First-principles data

We ran r²SCAN with semicore states on an In atom (bonded to 5 O at 2.06 to 2.27 Å) in amorphous InGaZnO4 cooled from the melt at 270 K/ps (defect-free, melt-quenched sample 2) (remark: such values missed their lab check, which had only other elements; a learned potential made the glass) and found that its C_Q (e²qQ/h) of ¹¹⁵In is 475 MHz.

We ran harmonic transition-state theory on optB88-vdW//rev-vdW-DF2 on cyclo[CH2CH2CH2CH2CH]* + * → cyclo[CH2CH2CH2CHCH]* + H* over Ru(0001) (remark: the same calculation in rev-vdW-DF2 missed its lab check on barriers) and found that its log10(kf/s⁻¹) at 200 °C is 12.6, its log10(kf/s⁻¹) at 300 °C is 12.7, its log10(kf/s⁻¹) at 400 °C is 12.8 and its log10 of the reverse rate constant in s⁻¹ at 300 °C, per site at unit coverages is 7.2.

When the reaction TiCpCl* → Ti(Cp)* + Cl* on N/Ti-terminated TiN(100) is calculated with RPBE//rev-vdW-DF2, the activation energy from the adsorbed reactant is 1.13 eV.

When In substituting for Ga in wurtzite gallium(III) nitride in P63mc, No. 186 (neutral charge state) is calculated with r²SCAN, the off-centre shift of indium relative to the lattice site is 0.00 Å.

We ran PBEsol on HSE06 geometries on N substituting for O complexed with an interstitial H atom in monoclinic zirconium oxide in P21/c, No. 14 (charge +1, spin 1/2, on the O site with 3 Zr at a mean 2.09 Å, about C1 symmetry, nucleus: Zr with 6 O at 2.05 to 2.23 Å and 1 N at 2.37 Å, 2.37 Å from the atom with the most spin) (remark: this charge is never the stable one; the isotropic part is numerically unsure by about 3 MHz; the isotropic part lacks core polarization) and found that its isotropic ⁹¹Zr HFCC is -1.66 MHz.

We ran r²SCAN on an O atom (bonded to 3 In and 2 Zn; 2.63 Å from the defect) at interstitial H (charge -1; as H on metal; nearest metals Zn at 1.6 Å, Zn at 1.7 Å, In at 2.9 Å, In at 3.1 Å and Zn at 3.3 Å) in In-Ga-Zn oxide (amorphous, 2:1:3 metal atomic ratio) (remark: such values missed their lab check; a learned potential made the glass; usually not the lowest form at this charge) and found that its ¹⁷O NMR quadrupolar coupling parameter C_Q is -0.92 MHz and its quadrupolar asymmetry parameter ηQ is 0.75.

We ran rev-vdW-DF2 on the dissociation of adsorbed CH3CH(CH3)NCHCHNH into adsorbed CH3CH(CH3)NCHCHN and H on the Ni/Si-terminated NiSi(111) surface and found that its nitrogen-hydrogen distance in the activated complex (bond being broken) is 1.46 Å, its rigid-slab imaginary frequency at the first-order saddle point, given as a positive number is 1234 cm⁻¹, its net Bader charge of the adsorbate at the transition state is -1.88 e and its ZPVE correction to the forward barrier height is -0.20 eV.

We ran RPBE//rev-vdW-DF2 on zirconium trialuminide(112) surface in I4/mmm, No. 139 (outer planes as cut: AlZr/Al2/AlZr/Al2 at depths of 0.0/0.7/1.4/2.1 Å, axes: 4.0 × 4.0 × 17.3 Å) (remark: not checked against measurements) and found that its surface energy per unit area (at mid-range chemical potentials) is 1.66 J/m².

When an ordered substitutional alloy with Sb occupying 1/8 of the N sites in aluminium nitride in P63mc, No. 186 (wurtzite, charge-neutral Al8N7Sb supercell, space group P3m1, uniaxial tension along [0001], other stress components relaxed) is calculated with r²SCAN, the dilatation at 10% applied strain in tension is 6.7 %.

When an O atom (bonded to 2 In and 2 Zn; 3.00 Å from the defect) at interstitial H (charge -1; as H on metal; nearest metals Zn at 1.7 Å, In at 1.9 Å, Zn at 2.5 Å, Zn at 3.2 Å and In at 3.3 Å) in a-In-Zn-O (cation ratio In:Zn = 1:1) is calculated with r²SCAN (remark: such values missed their lab check; a learned potential made the glass; usually not the lowest form at this charge), the ¹⁷O NMR quadrupolar coupling parameter C_Q is 2.80 MHz and the quadrupolar asymmetry parameter ηQ is 0.24.

We ran rev-vdW-DF2//r²SCAN+rVV10 on the ligand transfer Cl* + HCOOH → HCOO* + HCl, which hands HCOO to a top Ni atom (originally bonded to 5 Cl) on NiCl2 (10-14) (periodic surface cell, 1.44 nm² in area) (remark: not checked against measurements) and found that its initial-state adsorption energy E_ads (negative values indicate binding) is -0.82 eV, its reaction energy at infinite separation of both reactants and products is 0.49 eV, its ΔE from separated reactants to adsorbed products, prior to desorption is 0.30 eV and its product desorption energy is 0.20 eV.

When H loss from adsorbed Mo(NH3)F4 to give Mo(NH2)F4* and H* on β-Mo2N(001) with Mo/N termination is calculated with optB88-vdW//rev-vdW-DF2 (remark: the same calculation in rev-vdW-DF2 missed its lab check), the activation energy from the adsorbed reactant is 1.10 eV.

When a N vacancy complexed with an interstitial H atom in h-boron nitride (at the measured lattice, charge -1, spin 1/2, about Cs symmetry, nucleus: N with 3 B at 1.45 to 1.58 Å, 1.58 Å from the atom with the most spin, mean of 2 alike) is calculated with DD-PBE0 on HSE06 geometries, the isotropic ¹⁴N hfcc is -2.97 MHz, the ¹⁴N dipolar HFCC A_dip (A∥ = A_iso + 2A_dip) is 0.35 MHz, the ¹⁴N quadrupole coupling constant e²qQ/h is 0.80 MHz and the net unpaired spin inside the atomic Voronoi polyhedron is 0.005 electrons.

We ran HSE06 on r²SCAN geometries on a Zn atom (bonded to 4 O; 2.47 Å from the defect) at interstitial H (charge +1; as a hydroxyl; nearest metals Zn at 2.5 Å, In at 2.5 Å, In at 2.7 Å, In at 2.7 Å and In at 2.8 Å) in a-In-Zn-O (cation ratio In:Zn = 1:2) (remark: such values missed their lab check; a learned potential made the glass) and found that its ⁶⁷Zn quadrupolar coupling constant C_Q is -25.9 MHz.

When the gas-phase reaction SeCl(OtBu) → SeCl + OtBu is calculated with a collision-limit estimate on CCSD(T)//PBE0-D3(BJ) (remark: not checked against measurements), the log10 of an upper bound on the high-pressure rate constant in s⁻¹ at 200 °C is -8.1, the log10 of an upper bound on the high-pressure rate constant in s⁻¹ at 300 °C is -3.4 and the log10 of an upper bound on the high-pressure rate constant in s⁻¹ at 400 °C is -0.2.

We ran transition-state theory with Eckart tunneling on ωB97M-V//ωB97X-D3(BJ) on the gas-phase protolysis MoCl5 + HI → MoCl4I + HCl (remark: this method missed its lab check on rates) and found that its decadic logarithm of the reaction rate constant in cm³ per molecule per second at 100 °C in the high-pressure limit is -18.3, its decadic logarithm of the reaction rate constant in cm³ per molecule per second at 200 °C in the high-pressure limit is -17.3, its decadic logarithm of the reaction rate constant in cm³ per molecule per second at 300 °C in the high-pressure limit is -16.6 and its decadic logarithm of the reaction rate constant in cm³ per molecule per second at 400 °C in the high-pressure limit is -16.1.